{"formula": "(10-10)-oriented Ca2Au17 surface", "sg": "No. 166", "xc": "r2SCAN", "surface energy [J/m2]": 0.85}
{"formula": "Ti2AsTe2", "sg": "No. 166", "xc": "r2SCAN+rVV10", "net magnetic moment [μB/atom]": 0.00}
{"formula": "MnC4H2N8·6H2O", "sg": "No. 2", "xc": "r2SCAN+rVV10", "remark": "the magnetic order is undecided", "largest atomic moment [μB]": 4.17, "magnetisation [T]": 0.19, "lead of parallel spins over the best other order [meV per magnetic atom]": -1}
{"formula": "Li4Ge3", "sg": "No. 71", "xc": "derived from ABINIT (r2SCAN) and from the RPA on the volume (on r2SCAN's orbitals)", "shrinkage by the RPA [%]": 1.8}
{"formula": "Fe3Co4Ge2", "sg": "No. 164", "xc": "r2SCAN", "net magnetic moment [μB/atom]": 1.61}
{"formula": "Sr2Nb5O9", "sg": "P4/mmm", "xc": "PBEsol", "computed band gap [eV]": 0.00}
{"formula": "Mg15HgIn4", "sg": "No. 123", "xc": "HSE06", "computed band gap [eV]": 0.00}
{"formula": "MnTh2N3", "sg": "Immm", "xc": "r2SCAN", "density [g/cm³]": 10.76, "energy above competing phases [meV/atom]": -15, "cohesive energy [eV/atom]": 6.48, "states at Fermi level [per eV per atom]": 0.25, "observed": "density 10.796 g/cm³ (U2CrN3 type, X-ray density, X-ray diffraction)"}
{"formula": "Ba2SrTeO6", "sg": "No. 12", "xc": "G0W0 with spin-orbit coupling", "computed band gap [eV]": 6.03}
{"formula": "BaBeSiO4", "sg": "No. 8", "xc": "r2SCAN", "net magnetic moment [μB/atom]": 0.00}
{"formula": "CuAlSnS4", "sg": "No. 74", "xc": "r2SCAN", "formation energy [eV/atom]": -0.77}
{"formula": "Sr2CuGaO3S", "sg": "No. 129", "xc": "AFQMC on the volume (with the RPA's size correction)", "bulk modulus by AFQMC [GPa]": 102.5, "volume by AFQMC [Å³ per atom]": 14.62, "correction by AFQMC to the volume [%]": -0.2}
{"formula": "(100)-oriented NaCl-type caesium fluoride surface", "xc": "r2SCAN+rVV10", "surface energy [J/m2]": 0.23}
{"formula": "InAl(BO3)2", "sg": "R-3", "xc": "r2SCAN", "shear modulus [GPa]": 107, "Young's modulus [GPa]": 272}
{"formula": "(001)-oriented FeCo4Ni7 surface", "sg": "No. 2", "xc": "r2SCAN", "work function [eV]": 4.97}
{"formula": "Cr2Rh3", "sg": "Cmcm", "xc": "r2SCAN", "largest atomic moment [μB]": 2.68, "magnetisation [T]": 0.00, "size of the spin polarisation at Fermi level [%]": 0.00, "lead of parallel spins over the best other order [meV per magnetic atom]": -211}
{"formula": "antifluorite dirubidium oxide", "sg": "No. 225", "xc": "HSE06", "computed least direct gap [eV]": 3.37}
{"formula": "LiYRuH6", "sg": "No. 216", "xc": "r2SCAN", "density [g/cm³]": 4.21, "energy above competing phases [meV/atom]": -116, "cohesive energy [eV/atom]": 3.51}
{"formula": "SrZn2As2", "sg": "No. 164", "xc": "AFQMC on cohesion (with the RPA's size correction)", "cohesive energy by AFQMC [eV per atom]": 2.86, "share of the cohesive energy that comes from correlation [%]": 48}
{"formula": "(211)-oriented MnCu3 surface", "sg": "No. 221", "xc": "r2SCAN", "surface energy [J/m2]": 1.65}
{"formula": "MgGa2HfN4", "sg": "No. 121", "xc": "derived from G₀W₀@HSE06", "widening of HSE06's gap by G0W0 [eV]": 0.51}
{"formula": "Ba2SrSeO6", "sg": "No. 225", "xc": "r2SCAN+rVV10", "formation energy [eV/atom]": -2.40}
{"formula": "KLiSe", "sg": "No. 129", "xc": "r2SCAN+rVV10", "density [g/cm³]": 2.89, "energy above competing phases [meV/atom]": -59, "cohesive energy [eV/atom]": 3.16}
{"formula": "ζ-Fe2N-type tungsten semicarbide", "xc": "PBEsol", "volume [Å³/atom]": 12.3}